We ran r²SCAN+rVV10 on a C atom (bonded to 3 H and Si; one of 3 alike) of intact adsorbed trimethyl(pyrrolidino)silane on clean (100) surface of TiN (θ = 0.86 nm⁻²) and found that its distance from C to its nearest bonded H neighbour is 1.09 Å, its maximum C–H bond length is 1.10 Å, its bond distance R(C–Si) is 1.87 Å and its height relative to the topmost heavy atom of the surface before adsorption is 2.8 Å.
We ran HSE06 ΔSCF on r²SCAN+rVV10 geometries on a surface O atom (bonded to H and 2 Zn; accepting an H bond from O, donating an H bond to O; 0.2 Å above the adsorbate-free surface's top heavy atom) beside the adsorbed product of the step O-ZnEt* + O3 → O-Zn(CH2CH2-OOOH)* (earlier: ZnEt2 binds at O-H and loses Et as C2H6) on hydroxylated wurtzite ZnO(0001), with 5.6 bridging OH per nm² (coverage 0.92 per nm²) (remark: its lab check passed, but had no case like this; the slab has an unscreened polarization field; the slab's own field lowers the top's lines by roughly 0.2 eV against the substrate's; the product may have lower forms) and found that its O 1s binding energy (referenced to the vacuum level of the adsorbate-free surface, calibrated to one measured line) is 534.59 eV and its O 1s chemical shift referenced to the substrate's own O 1s line is 1.48 eV.
We ran r²SCAN+rVV10 on CF4 adsorbed on amorphous Al2O3 with 7.2 OH per nm² (coverage 0.90 per nm², intact) (remark: one small patch, and a learned potential made the glass; the surface is metastable, as it has a lower form; a bond of the surface opens) and found that its adsorbate charge state from Bader charge analysis (net charge, electron gain negative) is -0.03 e and its vacuum-level change caused by the adsorbate is 0.01 eV.
We ran HSE06 on r²SCAN geometries on a Zn atom (bonded to 4 O; 2.78 Å from the defect) at an O vacancy (charge 0; the missing O was bonded to 1 In, 1 Ga and 2 Zn; nearest metals Ga at 1.7 Å, In at 1.8 Å, Zn at 1.9 Å, Zn at 2.8 Å and Zn at 2.9 Å) in a-In–Ga–Zn–O with cation ratio In:Ga:Zn = 5:1:6 (remark: such values missed their lab check; a learned potential made the glass) and found that its ⁶⁷Zn quadrupole coupling C_Q (eQV_zz/h) is 25.8 MHz.